According to r2SCAN+rVV10, the etch step (*Si)(*SiH)2SiI + I(g) → (*SiH)2SiI2 + *Si• (I• breaking the Si-Si back bond) on Si(110) with every top Si atom bearing a single H (1.25 nm² cell) has a silicon-iodine distance in the transition-state geometry, for the bond that forms of 2.90 Å, a r‡(Si-Si), bond cleaved in the reaction of 2.72 Å and a lower bound on the imaginary frequency of the first-order saddle point of 186 cm-1.